Task: estimate the HSE06 ΔSCF on r2SCAN+rVV10 geometries result for a surface In atom (bonded to 5 O, and to O of the adsorbate; 1.4 Å below the adsorbate-free surface's top heavy atom; one of 2 alike) beside reacted HCOOH (split into CHO2 (on In) and H (on O)) on bixbyite (Ia-3) In2O3 with a hydroxylated (111) face carrying bridging OH at an areal density of 3.4 nm⁻² (surface concentration Γ = 0.56 nm⁻²) (remark: other products may be lower).
Answer: In 3d5/2 chemical shift referenced to the substrate's own In 3d5/2 line 0.27 eV